Calculated properties

crystal  space group  system  functional  remark  energy of formation [eV]
BaCoGa4  Pmma  neutral Ga-on-Co antisite, 24-atom cell, from the pure elements  optB88-vdW  doubtful: it includes the strain energy of another functional's geometry  0.64